According to r2SCAN meta-GGA, the neutral N interstitial in Pd5AuCu2 in I4/mmm, tetragonal (32-site supercell, all Δμ = 0 relative to the elemental phases) has a formation energy E_f of 1.80 eV.
According to r²SCAN+SOC, a (100)-oriented Pd2AuGa2 surface in P4/mbm, tetragonal (10.7 Å thick film) (remark: doubtful: it includes the strain energy of another functional's geometry) has a γ_surf of 1.31 J/m².
At the DFT-LDA level, Cl substituting for O in LuAlB2O6 in R-3, rhombohedral (site fraction 1/24) (remark: doubtful: it includes the strain energy of another functional's geometry) shows an energy of substitution of 6.99 eV.
At the DFT (PBEsol) level, Ru3Co5Ni2 in Cm, monoclinic shows an atomic volume of 11.3 Å³ per atom.
According to DFT (PBEsol), calcium stannate in P21/c, monoclinic has a lattice constant a of 6.403 Å, a b-axis length of 5.522 Å and a unit cell dimension c of 7.309 Å.
According to r2SCAN meta-GGA, a neutral Se vacancy in Y6Ge3Se2Te in C2/m (36-atom cell) has an average outward breathing displacement of the defect's nearest neighbours of 0.063 Å and a largest atomic shift in the host crystal of 0.081 Å.
At the r²SCAN+SOC level, neutral antisite In on the Sr sublattice (13-fold site) in Sr6AgIn in C2/m, monoclinic (32-site supercell, all Δμ = 0 relative to the elemental phases) (remark: doubtful: it includes the strain energy of another functional's geometry) shows a formation energy E_f of 0.31 eV.
According to HSE06 hybrid DFT, a (101)-oriented Ba3Ni2O6 surface in I4/mmm, tetragonal (3.8 Å thick film) has a magnetization M of 0.18 μB/atom.